With r2SCAN meta-GGA, we obtain for intermetallic Ti2Cu2Zn (Cmmm) a bulk modulus B_0 of 133 GPa. Calculations on intermetallic Ca3Pd12Bi (P4/mmm) with r2SCAN meta-GGA yield a width of the photon-energy range with hyperbolic dispersion of 0.00 eV and a mean imaginary dielectric constant ε₂ due to interband transitions at wavelengths of 800 to 2500 nm of 34. With r2SCAN meta-GGA, we obtain for intermetallic TiRh (Cmmm) a Ti 3d orbital occupancy per atom of 2.8, a normalized first moment of the occupied Ti 3d projected density of states about E_F of -2.51 eV, a Rh 4d orbital occupancy per atom of 8.3 and a normalized first moment of the occupied Rh 4d projected density of states about E_F of -3.39 eV. With r2SCAN meta-GGA, we obtain for the cesium lithium cadmium oxide CsLiCdO2 (C2/m) a formation energy relative to the convex hull of 1 meV atom⁻¹, an atomisation energy per atom of 3.27 eV/atom and a calculated density of 5.41 g/cm^3.